Calculated properties

Crystal; Symmetry; Case; Functional; Remark; Result
Al4GaP5; R3m; -; r2SCAN meta-GGA; -; "lowest zone-centre optic mode frequency (negative when imaginary) 68.26 cm-1; κl,avg (300 K) 52.72 W/mK; basal-plane (⊥ c) lattice thermal conductivity at T = 300 K 63.66 W/mK; mean phonon thermal conductivity κph at 300 K, excluding phonon-isotope scattering 53.43 W/mK"
FeRuRhGe; F-43m; -; DFT (PBEsol); without LO-TO splitting; highest phonon wavenumber at q = 0 (without LO–TO splitting) 226 cm-1
Ni2FeGe; Fm-3m; -; r2SCAN meta-GGA; -; lowest zone-centre optic mode frequency (negative when imaginary) 148.2 cm-1
Rh6TaV; P4/mmm; -; SCAN+rVV10; -; DOS within ~0.2 eV of EF 0.452 states/eV per atom
MoTiS2Te2; P-6m2; -; SCAN; -; magnetic moment 0.0 μ_B/atom
Sn3Ga3Au2CuZr3; P-1; biaxial ε∥ = -2%, (010) plane; r2SCAN meta-GGA; without LO-TO splitting; highest phonon wavenumber at q = 0 (without LO–TO splitting) 231 cm-1
Mg5SSe4; I4/mmm; -; vdW-DF-C09; -; computed band gap 2.0 eV
ScYLa2O6; P-6m2; -; r2SCAN+D3(BJ); -; computed band gap 2.1 eV
Al2PSb; R-3m; -; PET-OMAD-S (machine-learned potential); -; formation enthalpy -0.2 eV per atom
Hf2ZrIn; P4/mmm; -; LDA (VWN); -; "DOS within ~0.2 eV of EF 0.884 states/eV per atom; mean carrier speed at the Fermi energy 3.435 10⁵ m/s"
In2CuAgSeS3; P1; -; AK13; -; effective mass of electrons 0.21 m_0
NbHfSe2Te2; P-3m1; -; r2SCAN-L; -; DOS within ~0.2 eV of EF 0.568 states/eV per atom
TaWSe2Te2; P3m1; -; r2SCAN+rVV10; -; "a-axis lattice constant 3.491 angstrom; cell length c 13.62 angstrom; density 8.985 g/cm³; average nearest-neighbor distance 2.631 angstrom"
K2CdSnBr6; R3; -; HSE06 hybrid DFT; -; computed Eg^dir 3.045 eV
MoWS2Se2; Cm; -; RPA@r2SCAN; -; enthalpy of mixing ΔH_mix from the Cm end members MoSSe and WSSe -2.93 meV atom⁻¹
Ti3VC4; Pm-3m; -; r2SCAN meta-GGA; doubtful; enthalpy of mixing ΔH_mix from the Fm-3m end members TiC and VC 7.336 meV atom⁻¹
AgNi3N; Pm-3m; biaxial ε∥ = -1.5%, (001) plane; DFT (PBEsol); -; magnetic moment 0.0 μ_B/atom
Al2GaPdIr2Ti3; Amm2; -; GAM; doubtful: it relaxed to a cell whose proportions differ from the given one's by over 8%; formation enthalpy -0.7 eV per atom
In3GaTeS3; Pm; -; r2SCAN meta-GGA; -; ε(0) 16
Lu4Te3SeS3; C2; -; HSE06 hybrid DFT; doubtful: it includes the strain energy of another functional's geometry; formation enthalpy -1.8 eV per atom
Sn2Ru6Zr3Ge; Immm; -; DFT (PBEsol); -; formation enthalpy -0.6 eV per atom
Na2PbGeTeSe3; Cm; -; r2SCAN meta-GGA; -; formation enthalpy -0.8 eV per atom
Te2Se; Cmcm; -; rev-vdW-DF2; -; DOS within ~0.2 eV of EF 0.640 states/eV per atom
Ag3Pt; Pm-3m; under 2 GPa; SevenNet-l3i5 (machine-learned potential); -; V/N 17 A^3/atom